Ga<sub>2</sub>As<sub>2</sub>Te<sub>5</sub> [P-3m1]
functional: r2SCAN+rVV10
net magnetization: 0.00 μB/atom

Pd<sub>3</sub>Se<sub>8</sub> [R-3]
functional: r2SCAN
net magnetization: 0.00 μB/atom

NiTa<sub>8</sub>C<sub>4</sub>S<sub>8</sub> [R-3m]
functional: r2SCAN
net magnetization: 0.08 μB/atom

K<sub>2</sub>MnV<sub>4</sub>O<sub>12</sub> [P2<sub>1</sub>/c]
functional: r2SCAN+U
remark: the magnetic order is undecided
net magnetization: 0.26 μB/atom

potassium hafnium fluoride (K<sub>2</sub>HfF<sub>6</sub>) [C2/c]
functional: r2SCAN0
net magnetization: 0.00 μB/atom

Cd2Ge2AsP3 [C2]
functional: r2SCAN
net magnetization: 0.00 μB/atom

YCo<sub>2</sub>B<sub>2</sub>C [I4/mmm]
functional: r2SCAN
net magnetization: 0.00 μB/atom

Y<sub>3</sub>MgN [Pm-3m]
functional: r2SCAN
net magnetization: 0.00 μB/atom

YPt7Si2 [I4/mmm]
functional: r2SCAN+rVV10
net magnetization: 0.00 μB/atom

Cu2GeTe2Se [Imm2]
functional: r2SCAN
net magnetization: 0.00 μB/atom

Mn2Pd5Sn [Pbam]
functional: r2SCAN+rVV10
net magnetization: 0.00 μB/atom

CaTa<sub>2</sub>B<sub>6</sub> [Immm]
functional: r2SCAN
net magnetization: 0.00 μB/atom